| formula | space group | case | method | remark | magnetization M [μB/atom] |
|---|---|---|---|---|---|
| intermetallic IrCoAl$_{2}$ | P4/mmm | (110) face, 4.1 Å thick | HSE06 hybrid DFT | doubtful | 0.40 |
| intermetallic FeCo$_{3}$Ga$_{2}$ | P4/mmm | (101) face, 5.4 Å thick | PBEsol+SOC | - | 0.89 |
| PuCl3 | P63/m | (0001) surface, 10.4 Å film | DFT (PBEsol) | - | 1.25 |
| Fe$_{6}$Ge$_{2}$P | P-62m | (10-10) face, 5.5 Å thick | r2SCAN meta-GGA | - | 1.67 |
| intermetallic CoIn$_{2}$ | Fddd | (010) face, 9.4 Å thick | WC | - | 0.25 |
| VTeI | P2$_{1}$/m | 2D slab, 2 layers thick | rev-vdW-DF2 | - | 0.67 |
| Fe3Co3Ni | I4mm | - | BEEF-vdW | - | 1.94 |
| Mo2CoNi | I4/mmm | (100) surface, 5.5 Å film | SCAN+rVV10 | doubtful | 0.21 |
| MnPSe$_{4}$ | C2/m | 2D slab, 1L | rVV10 | - | 0.38 |
| intermetallic MnNi$_{5}$ | P-62m | (10-10) face, 7.4 Å thick | HSE06 hybrid DFT | - | 1.40 |
| Sc3Fe2RuSi3 | Amm2 | - | r2SCAN+SOC | - | 0.15 |
| MnIr3Al2 | P-3m1 | (10-10) surface, 3.7 Å film | optB88-vdW | - | 0.54 |
| Tb$_{2}$BiO$_{2}$ (terbium bismuth oxide) | I4/mmm | (101) face, 3.7 Å thick | r2SCAN meta-GGA | - | 2.35 |
| GdInS$_{2}$ (gadolinium indium sulfide) | R-3m | - | r2SCAN+SOC | - | 1.74 |
| SmTlSe$_{2}$ (samarium thallium selenide) | R-3m | - | r2SCAN meta-GGA | - | 1.28 |
| intermetallic MgFeIr$_{2}$ | Fm-3m | (110) face, 8.5 Å thick | r2SCAN meta-GGA | - | 1.04 |
| Fe$_{4}$CoSi (iron cobalt silicide) | P4/mmm | (101) face, 10.6 Å thick | r2SCAN+rVV10 | - | 2.01 |
| intermetallic MnRh$_{5}$Cu$_{2}$ | I4/mmm | (100) face, 5.6 Å thick | DFT (PBEsol) | - | 0.34 |
| Co2Pt2Ni3 | C2/m | - | DFT (PBEsol) | - | 0.87 |
| Tl2MnGeCl6 | R-3 | (10-10) surface, 8.3 Å film | r2SCAN meta-GGA | not the ground state | 0.50 |
| CsCo$_{2}$S$_{2}$ (cesium cobalt sulfide) | I4/mmm | (101) face, 3.6 Å thick | r2SCAN meta-GGA | - | 0.60 |
| K2OsBr6 | C2/m | (001) surface, 17.8 Å film | r2SCAN meta-GGA | - | 0.22 |
| orthorhombic YCrO$_{3}$ | - | (001) face, 10.4 Å thick | PBEsol+U | not the ground state | 0.60 |
| Rb2ReI6 | Fm-3m | (111) surface, 6.5 Å film | DFT-LDA | not the ground state | 0.33 |
| intermetallic Ti$_{2}$NiAl$_{3}$ | P6$_{3}$/mmc | (10-10) face, 4.4 Å thick | HSE12s | - | 0.45 |
| intermetallic Co$_{2}$PtNi | I4/mmm | (100) face, 3.6 Å thick | r2SCAN meta-GGA | - | 1.34 |
| hexagonal Gd$_{2}$O$_{2}$S | - | (11-20) face, 3.8 Å thick | HSE03 | - | 2.80 |
| CuTa$_{2}$O$_{6}$ (copper tantalum oxide) | P-1 | - | HSEsol | not the ground state | 0.11 |
| Cr$_{4}$GeC$_{2}$As | P-6m2 | (11-20) face, 5.9 Å thick | DFT (PBEsol) | - | 0.58 |
| VNbO$_{4}$ (vanadium niobium oxide) | P-42$_{1}$m | (100) face, 9.4 Å thick | r2SCAN meta-GGA | - | 0.33 |
| BaCrS$_{3}$ (barium chromium sulfide) | P6$_{3}$/mmc | - | DFT (PBEsol) | - | 0.36 |
| NiAsO$_{4}$ | I4$_{1}$md | - | r2SCAN+rVV10 | - | 0.17 |